Calculated properties

crystal  case  method  electron work function [eV]  lab value
WC-type tantalum mononitride(112̄0) surface  10.2 Å film  DFT-r2SCAN  4.57  TaN (phase not stated): work function = 4.3 eV (film, approximate, gate metal)